Calculated properties

| Compound | Space group | Functional | Average volume per atom [Å3/atom] |
|---|---|---|---|
| GaAl2P3 | Cc | r2SCAN | 20.4 |
| Ta2Ga3Al3 | P-4m2 | r2SCAN | 15.6 |
| Li5NiNb6O18 | P3 | r2SCAN | 10.6 |
| InSnTe | R-3m | r2SCAN | 37.2 |